Calculated properties

α-cristobalite SiO2(101) with a single-silanol density of 4.9 nm⁻², reaction Mg-O-H* + SiMe3(NMe2) → Mg-O-SiMe3* + HNMe2 (next cycle's ligand exchange; following O-H* + MgCp2 → O-Mg(C5H5)* + CpH and then O-Mg(C5H5)* + H2O → O-Mg(OH)* + CpH; the grafted Mg is bonded to two O and one OH of the surface), 1.63 nm² supercell; RPBE//r²SCAN+rVV10 (remark: r2SCAN+rVV10 missed its lab check on barriers; a higher saddle may lie on the way; the reference surface relaxed to a lower form; the saddle covers only part of the step; the starting fragment isn't quite the equation's); transition-state energy above the adsorbed reactants: 0.83 eV; E(TS) − E(separated reactants): 0.56 eV
Si(100)-(2×1) with one Si–OH and one Si–H on every dimer (same-side OH ordering along the row), reaction O-H* + Ti(NMe2)4 → O-Ti(NMe2)3* + HNMe2 (first ligand exchange), 1.18 nm² supercell; r²SCAN+rVV10 (remark: this method missed its lab check on barriers); transition-state energy above the adsorbed reactants: 0.00 eV; E(TS) − E(separated reactants): -1.01 eV; reverse activation barrier E_a,r with respect to the adsorbed products: 1.08 eV; effective activation barrier E_eff (maximum height of any state above any preceding state, desorption included): 0.66 eV
H-covered Ge(110), reaction GeCl4(g) + H* → GeCl3* + HCl(g) (exchange with a surface group; the two bonds swap partners) at a surface Ge atom, 1.36 nm² cell; HSE06-D3(BJ)//r²SCAN+rVV10 (remark: not checked against measurements); transition-state energy relative to the adsorbed state: 2.25 eV; apparent barrier referenced to separated reactants: 1.80 eV; E_b,rev referenced to the adsorbed products: 2.49 eV; ΔE‡_overall, largest rise from any state to a subsequent one, desorption step included: 2.25 eV
(0001)-oriented beta-Si3N4 with surface concentrations of 6.0 NH2/nm2 and 6.0 NH/nm2, reaction N-GaMe2* + N2H4 → N-GaMe(NHNH2)* + CH4 (co-reactant's ligand exchange; following N-H* + GaMe3 → N-GaMe2* + CH4; the grafted Ga is bonded to one N and one NH2 of the surface), 1.50 nm² supercell; HSE06-D3(BJ)//r²SCAN+rVV10 with a ωB97M-V cluster correction (remark: r2SCAN+rVV10 missed its lab check on barriers); transition-state energy above the adsorbed reactants: 1.69 eV; E(TS) − E(separated reactants): 1.16 eV; reverse reaction barrier, measured from an intermediate: 2.15 eV